DFT results

The Zn-F pair (Zn on Cu's site and F on Cu's site) in cubic Cu (copper) [#225] (supercell of 108 sites, pair distance 2.64 Å, ideal sites 2.53 Å apart, 2 shared host neighbours) was studied in PBEsol on rescaled r²SCAN geometries (remark: the same calculation in r2SCAN missed its lab check on indium's pairs in Cu and Ag), where its binding energy (positive for attraction) equals 0.090 eV.

The C-H pair (interstitial C and interstitial H) in hexagonal Ru (ruthenium metal) [#194] (supercell of 96 sites, pair distance 3.49 Å, 1 shared host neighbour, C with 6 and H with 6 neighbouring Ru) was studied in PBEsol on rescaled r²SCAN geometries (remark: not checked against measurements), where its binding energy (positive for attraction) equals -0.041 eV.

The Ta-O pair (Ta on Mo's site and interstitial O) in cubic Mo (molybdenum) [#229] (separated by 2.12 Å, 2 host atoms adjacent to both, 3 Mo around O, 108-site supercell) was studied in DFT (r2SCAN) (remark: not checked against measurements), where its binding energy (positive for attraction) equals 0.290 eV.